r²SCAN+rVV10//rev-vdW-DF2 run on RhH(CO)4 on the (111) surface of rhodium precovered with 6.0 CO species per nm², lateral cell area: 1.01 nm² (remark: the same calculation in rev-vdW-DF2 missed its lab check on clean surfaces; a ligand is bound by another atom than usual; an adsorbed state may be short-lived; it may split as it lands; a bond is so stretched that an adsorbate may be little more than its pieces; the slab's lower magnetic state isn't used; it binds differently on the clean surface) finished: change in adsorbate binding energy from the clean surface (positive = weakened, negative = strengthened) = 0.46 eV
r²SCAN+rVV10//rev-vdW-DF2 run on atomic Zn adsorbed on Mo(110) precovered with 14.3 Zn per nm², 1.75 nm² cell (remark: the same calculation in rev-vdW-DF2 missed its lab check on clean surfaces; the clean surface's cell may differ in width) finished: change in adsorbate binding energy from the clean surface (positive = weakened, negative = strengthened) = 0.84 eV